{"formula": "RuAl(110)/FE-HfO₂(001) (Pca2_1)/RuAl(110) junction at zero bias (short circuit)", "case": "8 cation planes thick, CsCl-type RuAl strained to fit the film, abrupt single-domain model, polarization counted from cubic fluorite, polarized from bottom to top, with one O moved from the film's outermost layer into the electrode at the bottom interface, one per 79 Å², neutral cell", "xc": "PBEsol with a finer k-mesh on r2SCAN+rVV10 geometries", "remark": "the same calculation in r2SCAN+rVV10 missed its lab check", "energy to move that O into the electrode [eV]": 2.25}
{"formula": "a shorted capacitor of polar (Pca21) ZrO2 (001) between Ir(110) electrodes", "case": "8 cation planes thick, fcc Ir strained to fit the film, abrupt single-domain model, polarization counted from cubic fluorite, polarized from bottom to top, with one O moved from the film's outermost layer into the electrode at the bottom interface, one per 80 Å², neutral cell", "xc": "PBEsol on r2SCAN+rVV10 geometries", "remark": "the same calculation in r2SCAN+rVV10 missed its lab check", "energy to move that O into the electrode [eV]": 4.42}
{"formula": "MFM capacitor at V = 0 (film: Pca21 Hf₀.₅Zr₀.₅O₂ (001), both electrodes: V (110))", "case": "8 cation planes thick, ordered alloy, bcc V strained to fit the film, abrupt single-domain model, polarization counted from cubic fluorite, polarized from bottom to top, with one O moved from the film's outermost layer into the electrode at the bottom interface, one per 79 Å², neutral cell", "xc": "PBEsol with a finer k-mesh on r2SCAN+rVV10 geometries", "remark": "the same calculation in r2SCAN+rVV10 missed its lab check", "energy to move that O into the electrode [eV]": 0.75}
{"formula": "MFM capacitor at V = 0 (film: Pca21 HfO₂ (001), both electrodes: W (110))", "case": "8 cation planes thick, bcc W strained to fit the film, abrupt single-domain model, polarization counted from cubic fluorite, polarized from bottom to top, with one O moved from the film's outermost layer into the electrode at the top interface, one per 79 Å², neutral cell", "xc": "r2SCAN+rVV10", "remark": "this method missed its lab check", "energy to move that O into the electrode [eV]": 3.46}
{"formula": "zero-bias junction of FE HfO₂(001) (Pca2_1) with O-terminated IrO₂(100) on both sides", "case": "8 cation planes thick, rutile IrO2 strained to fit the film, abrupt single-domain model, polarization counted from cubic fluorite, polarized from bottom to top, with one O moved from the film's outermost layer into the electrode at the top interface, one per 79 Å², neutral cell", "xc": "r2SCAN+rVV10", "remark": "this method missed its lab check; the electrode is strained by up to 5.1%; the film became distorted at an interface", "energy to move that O into the electrode [eV]": 6.09}
{"formula": "zero-bias junction of FE Hf₀.₅Zr₀.₅O₂(001) (Pca2_1) with Ti-terminated TiB₂(0001) on both sides", "case": "8 cation planes thick, ordered alloy, AlB2-type TiB2 strained to fit the film, abrupt single-domain model, polarization counted from cubic fluorite, polarized from bottom to top, with one O moved from the film's outermost layer into the electrode at the bottom interface, one per 79 Å², neutral cell", "xc": "RPBE on r2SCAN+rVV10 geometries", "remark": "the same calculation in r2SCAN+rVV10 missed its lab check; includes a change in the film far from the defect", "energy to move that O into the electrode [eV]": 7.32}